monoclinic Al$_{2}$Ga$_{3}$InN$_{6}$ (No. 8), under biaxial strain of -1.5% in the (001) plane / PBE / longest distance from In to its first shell of neighbours: 2.163 Å / strain normal to the (001) plane: 0.751 %
monoclinic indium(III) oxide (No. 12), under biaxial strain of +1% in the (100) plane / r2SCAN / longest distance from In to its first shell of neighbours: 2.336 Å / strain normal to the (100) plane: -0.903 %
Mg3In3Si2 (Pm), -3.6% biaxial strain in the (001) plane / PBE (remark: doubtful) / longest distance from In to its first shell of neighbours: 3.624 Å
orthorhombic In$_{6}$P$_{5}$As (No. 21), under biaxial strain of -0.8% in the (001) plane / PBE / longest distance from In to its first shell of neighbours: 2.644 Å / strain normal to the (001) plane: 0.844 %
monoclinic GaInSb$_{2}$ (No. 8), under biaxial strain of +2.4% in the (100) plane / PBEsol / longest distance from In to its first shell of neighbours: 2.861 Å / strain normal to the (100) plane: -1.327 %
monoclinic In$_{2}$TeSe (No. 8), uniaxial strain ∥ [100]: -0.8% / PBE+D3(BJ) / longest distance from In to its first shell of neighbours: 2.849 Å / mean transverse strain: 0.229 %
monoclinic In$_{4}$PAsSb$_{2}$ (No. 8), under biaxial strain of +1% in the (001) plane / PBEsol / longest distance from In to its first shell of neighbours: 2.841 Å / strain normal to the (001) plane: -0.968 %
orthorhombic Al$_{2}$In$_{3}$As$_{2}$Sb$_{3}$ (No. 44) / PBE / longest distance from In to its first shell of neighbours: 2.833 Å
orthorhombic Al$_{5}$InP$_{2}$As$_{4}$ (No. 25), under biaxial strain of -2.4% in the (010) plane / PBEsol / longest distance from In to its first shell of neighbours: 2.558 Å / strain normal to the (010) plane: 1.771 %
orthorhombic AlIn$_{2}$N$_{3}$ (No. 36) / PBE / longest distance from In to its first shell of neighbours: 2.214 Å
monoclinic In$_{3}$Sc$_{4}$YN$_{8}$ (No. 6), under biaxial strain of +2% in the (001) plane / PBEsol / longest distance from In to its first shell of neighbours: 2.454 Å / strain normal to the (001) plane: -1.069 %
orthorhombic In$_{8}$CdFe (No. 21) / PBEsol / longest distance from In to its first shell of neighbours: 3.442 Å